Computed values

compound & system & theory & remark & result \\
\hline
reaction Ti(CH3)2Cp2* → Ti(CH3)2(Cp)* + (Cp)* on Si-terminated C54-TiSi2(111) precovered with 8.8 Si per nm² & 1.82 nm² cell & harmonic transition-state theory on RPBE//rev-vdW-DF2 & a pose with a barely broken bond is lower; an adsorbed state may be short-lived; the search may have missed a lower arrangement of the layer; may be too fast, as any rise to the separated fragments isn't counted; the reactant is unbound in this method, so this means little & log10 kf(200 °C) in s⁻¹ -3.1; log10 kf(300 °C) in s⁻¹ -0.4; log10 kf(400 °C) in s⁻¹ 1.5 \\
reaction Ir(acac)(CO)2* → Ir(CH3C(O)CC(CH3)O)(CO)2* + H* on Ir(211) precovered with 1.6 acac per nm² & 1.82 nm² cell, acac: acetylacetonate & harmonic transition-state theory on r2SCAN+rVV10//rev-vdW-DF2 & the same calculation in rev-vdW-DF2 missed its lab check on clean surfaces' barriers; the layer rearranges into a higher form than its reference, and a lower one may exist; the layer has a lower arrangement that the search missed; the search may have missed a lower arrangement of the layer; may be too fast, as any rise to the separated fragments isn't counted & log10 kf(200 °C) in s⁻¹ 10.4; log10 kf(300 °C) in s⁻¹ 11.0; log10 kf(400 °C) in s⁻¹ 11.4 \\
bond-breaking step (CH3)2NNH2* → CH3N(CH2)NH2* + H* on oxygen-precovered molybdenum (110), 10.7 O nm⁻² & 1.12 nm² cell & harmonic transition-state theory on r2SCAN+rVV10//rev-vdW-DF2 & the same calculation in rev-vdW-DF2 missed its lab check on clean surfaces' barriers; the layer rearranges into a higher form than its reference, and a lower one may exist; the layer has a lower arrangement that the search missed; the barrier may be too high, as the path starts above the reactants' lowest state; may be too fast, as any rise to the separated fragments isn't counted & log10 kf(200 °C) in s⁻¹ -3.0; log10 kf(300 °C) in s⁻¹ -0.2; log10 kf(400 °C) in s⁻¹ 1.7 \\
elementary step AlF2I* + * → AlFI* + F* on Ni2Al3(10-11) with Al termination & - & harmonic transition-state theory on rev-vdW-DF2 & this method missed its lab check on barriers & log10 kf(200 °C) in s⁻¹ 6.6; log10 kf(300 °C) in s⁻¹ 7.8; log10 kf(400 °C) in s⁻¹ 8.6; log10 of the reverse rate coefficient in s⁻¹ per surface site at 300 °C, for unit coverages of the reacting species 9.9; reactive sticking coefficient at 300 °C (log10) 0.0 \\
reaction Ru(cymene)(chd)* + O* → Ru(cymene)* + cyclo[CH(O)CH2CH2CHCHCH]* on Ru(0001) precovered with 7.5 O per nm² & 1.59 nm² cell, chd: 1,3-cyclohexadiene, cymene: p-cymene & harmonic transition-state theory on rev-vdW-DF2 & this method missed its lab check on clean surfaces' barriers; includes a transfer of charge that depends on the cell, and is probably overstated; the path may rise further; only an estimate, as no saddle converged; may be too fast, as any rise to the separated fragments isn't counted & 200 °C forward rate constant per site at unit coverages, log10(k/s⁻¹) -2.2; 300 °C forward rate constant per site at unit coverages, log10(k/s⁻¹) 0.4; 400 °C forward rate constant per site at unit coverages, log10(k/s⁻¹) 2.3 \\
reaction Ni(EtCp)* + H* → Ni* + EtCpH* on Ni/Si-terminated NiSi(010) (axes b < a < c) & EtCpH: 1-ethylcyclopentadiene & harmonic transition-state theory on RPBE//rev-vdW-DF2 & the surface itself rearranges; only an estimate, as no saddle converged & 200 °C forward rate constant per site at unit coverages, log10(k/s⁻¹) -5.5; 300 °C forward rate constant per site at unit coverages, log10(k/s⁻¹) -2.0; 400 °C forward rate constant per site at unit coverages, log10(k/s⁻¹) 0.4; log10 of the reverse rate coefficient in s⁻¹ per surface site at 300 °C, for unit coverages of the reacting species -2.8 \\
decomposition of surface-bound CH3C(CH2)(CH3)N to surface-bound CH3C(CH2)CH3 and N on Si-terminated Mo3Si(110) bearing an N precoverage of 14.8 per nm² & 1.35 nm² cell & harmonic transition-state theory on r2SCAN+rVV10//rev-vdW-DF2 & the same calculation in rev-vdW-DF2 missed its lab check on clean surfaces' barriers; the surface itself rearranges; the layer rearranges into a lower form than its reference; the layer has a lower arrangement that the search missed; counts from the reactant's rearranged layer; the top may be too high, as its layer is in a higher form than the reactant's; may include a further rebuilding of the surface; no saddle, and the path may rise further & log10 kf(200 °C) in s⁻¹ -4.6; log10 kf(300 °C) in s⁻¹ -1.3; log10 kf(400 °C) in s⁻¹ 1.0; log10 of the reverse rate coefficient in s⁻¹ per surface site at 300 °C, for unit coverages of the reacting species 11.2 \\
reaction CH3CH2OH* → CH3CHOH* + H* on Rh(111) precovered with 1.3 hfac per nm² & 1.57 nm² cell, hfac: hexafluoroacetylacetonate & harmonic transition-state theory on RPBE//rev-vdW-DF2 & - & log10 kf(200 °C) in s⁻¹ 5.6; log10 kf(300 °C) in s⁻¹ 6.8; log10 kf(400 °C) in s⁻¹ 7.7; log10 of the reverse rate coefficient in s⁻¹ per surface site at 300 °C, for unit coverages of the reacting species 7.6 \\
SiF2CH3* → CH3* + SiF2* on the Si-terminated ZrSi2(021) surface (c < a < b) & - & harmonic transition-state theory on rev-vdW-DF2 & this method missed its lab check on barriers & log10 kf(200 °C) in s⁻¹ -3.8; log10 kf(300 °C) in s⁻¹ -0.9; log10 kf(400 °C) in s⁻¹ 1.1; log10 of the reverse rate coefficient in s⁻¹ per surface site at 300 °C, for unit coverages of the reacting species -2.6 \\
reaction Al(CH3CH(CH2)CH3)(hfac)* → Al(hfac)* + CH3CH(CH2)CH3* on Al/Cu-terminated η2-CuAl(001) (axes b < c < a) & hfac: hexafluoroacetylacetonate & harmonic transition-state theory on optB88-vdW//rev-vdW-DF2 & the same calculation in rev-vdW-DF2 missed its lab check on barriers & log10 kf(200 °C) in s⁻¹ -7.0; log10 kf(300 °C) in s⁻¹ -3.5; log10 kf(400 °C) in s⁻¹ -1.0; log10 of the reverse rate coefficient in s⁻¹ per surface site at 300 °C, for unit coverages of the reacting species 1.2 \\
the reaction Al(EtCp)Cl* → AlCl* + (EtCp)* on Al/Ru-terminated RuAl(110) & - & harmonic transition-state theory on rev-vdW-DF2 & this method missed its lab check on barriers; an adsorbate's ring lies on the surface, and has nearly left its metal & log10 kf(200 °C) in s⁻¹ 11.7; log10 kf(300 °C) in s⁻¹ 11.9; log10 kf(400 °C) in s⁻¹ 12.1 \\
the reaction Mo(C6H6)2* → Mo(C6H6)* + C6H6* on Mo/Si-terminated tetragonal MoSi2(110) & - & harmonic transition-state theory on RPBE//rev-vdW-DF2 & DFT didn't follow the whole path; the reactant is unbound in this method, so this means little & log10 kf(200 °C) in s⁻¹ -6.8; log10 kf(300 °C) in s⁻¹ -3.5; log10 kf(400 °C) in s⁻¹ -1.1 \\